Task: estimate the r²SCAN result for the intermetallic RhCu₃Ga₃ (0001) surface in P6₃/m (film thickness 10.3 Å).
Answer: average nearest-neighbor distance 2.540 Å, film thickness measured between the outermost atomic centers 8.703 Å and shortest interatomic distance d_min 2.502 Å

Q: What does r²SCAN give for a slab cut parallel to the (101̄1) plane of intermetallic Au₄InGa₂ (around 11 Å in thickness, indices relative to the ordered structure's axes, outermost Ga exchanged for Al)?
A: The DOS near E_F (about ±0.2 eV) is 0.324 states/eV per atom.

Q: What does HSE06 give for Pd_Rh (next to 6 Rh and 6 Ru) in intermetallic Ru₃RhPt in P3m1 (16.7% Pd-doped)?
A: The DOS near E_F (about ±0.4 eV) is 0.787 states/eV per atom.

Q: What does r²SCAN give for intermetallic Sc₂AgGa₂ in C2/m?
A: The shortest interatomic distance d_min is 2.464 Å.

Q: What does RS-DDH give for Mn_Te in TeO₂ in P2₁2₁2₁ (substituted fraction x = 1/8)?
A: The theoretical widest gap in the density of states around E_F is 2.996 eV, the theoretical HOMO-LUMO gap is 2.996 eV, the total magnetic moment per cell is 3 Bohr magnetons and the maximum local spin moment is 2.804 Bohr magnetons.
When undoped TeO2 (α, P41212) is measured, the optical gap is 3.75 eV.

Task: estimate the r2SCAN+D3(BJ) result for Ti2Pt2S3Se5 in Pm.
Answer: DOS near E_F (about ±0.4 eV) 0.203 states/eV per atom

Task: estimate the LDA result for V_Si⁰ (site 3 of 5) in Sn₅Ge₂Si₅ in P3m1 (cell size N_atoms = 36).
Answer: DOS near E_F (about ±0.4 eV) 0.200 states/eV per atom

Task: estimate the r²SCAN result for InAlPAs in I212121.
Answer: theoretical widest gap in the density of states around E_F 1.735 eV and theoretical HOMO-LUMO gap 1.735 eV

Task: estimate the PET-MAD-S 1.6+D3(BJ) (machine-learned potential) result for a neutral F vacancy (2-fold site) in FrTl2F7 in Cmmm (30-atom cell, from the pure elements).
Answer: formation energy E_f 3.30 eV

Q: What does r2SCAN+rVV10+SOC give for Ga substituting for Li in Li3BaNb4O12 in Im-3 (1 in 6)?
A: The DOS near E_F (about ±0.4 eV) is 0.143 states/eV per atom.

Q: What does PBEsol give for V_Hf⁰ in HfPo in P6₃/mmc (36-atom supercell, Hf-rich conditions)?
A: The formation energy E_f is -1.24 eV.

Task: estimate the HSE06 result for intermetallic ScAu₅ in P6̄2m (remark: doubtful: it includes the strain energy of another functional's geometry).
Answer: formation enthalpy -0.41 eV atom⁻¹

Q: What does LDA give for Ge substituting for In (site 2 of 3) in Ag2In5 in I4/mmm (1 in 25) (remark: doubtful: it includes the strain energy of another functional's geometry)?
A: The ΔE_sub is 0.39 eV.

Q: What does r²SCAN give for V_Zn⁰ (site 2 of 2) in magnesium mercury zinc telluride (MgHgZn₂Te₄) in R3m (32-atom cell, μ_i = μ_i(pure element))?
A: The formation energy E_f is 2.50 eV.

Q: What does r²SCAN give for V_Ca⁰ (site 2 of 2) in ordered Ca₄As₂.₅P₀.₅ in I4̄ (cell size N_atoms = 28)?
A: The DOS near E_F (about ±0.4 eV) is 0.180 states/eV per atom.

Q: What does r²SCAN give for V_In⁰ (site 2 of 6) in ordered InP₀.₈₇₅As₀.₁₂₅ in Amm2 (32-atom cell, μ_i = μ_i(pure element))?
A: The formation energy E_f is 4.74 eV.

Task: estimate the r²SCAN result for Cd8Se5Te3 in Pm.
Answer: a-axis length 7.267 Å, unit-cell parameter b 4.449 Å and unit-cell edge length c 15.41 Å

Task: estimate the HSE06 result for Zn₄SnSi₃P₈ in C2.
Answer: crystallographic density D_x 3.709 g/cm^3, average nearest-neighbor distance 2.294 Å, a-axis length 7.723 Å, unit-cell parameter b 10.68 Å, unit-cell edge length c 7.729 Å and angle between the a and c axes of the conventional cell 90.00 degrees

Task: estimate the PBEsol result for Ti3Nb2Ru5 in P4/mmm.
Answer: average volume per atom 14.6 Å³/atom

Task: estimate the PBEsol result for S substituting for N (site 2 of 2) in Hf8CN4 in R-3m (1 in 8).
Answer: DOS near E_F (about ±0.4 eV) 0.444 states/eV per atom

Q: What does PET-OMAD-S (machine-learned potential) give for Mg2ZnSnSe4 in I-42m (remark: doubtful: the cell and its end members may not have kept one structure)?
A: The energy of mixing ΔE_mix (reference states: Zn₃SnSe₄ and Mg₃SnSe₄, both in space group I4̄2m) is -6.167 meV/atom.

Q: What does HSE06 give for Si substituting for C (site 3 of 3) in Ti4Cr2C3N3 in P3m1 (1 in 12)?
A: The total magnetic moment per cell is 15.15 Bohr magnetons and the maximum local spin moment is 2.623 Bohr magnetons.

Task: estimate the PBEsol result for La3ZnIn2 in P-3m1.
Answer: DOS near E_F (about ±0.4 eV) 0.891 states/eV per atom, Voigt–Reuss–Hill shear modulus 19.71 GPa, E_Hill 52.47 GPa, elastic stiffness coefficient c11 87.48 GPa, elastic stiffness coefficient c12 37.25 GPa and elastic stiffness coefficient c13 29.89 GPa

Task: estimate the PBEsol result for Cᵢ⁰ in intermetallic Ta₇Mo in P1̄ (cell size N_atoms = 32).
Answer: DOS near E_F (about ±0.4 eV) 1.033 states/eV per atom